First-principles data

| Formula | Space group | Method | Calculated band gap [eV] |
|---|---|---|---|
| LiMgAlH₆ | P321 | HSE06 | 4.54 |
| Al2GeTe | I-42d | HSE06 | 1.61 |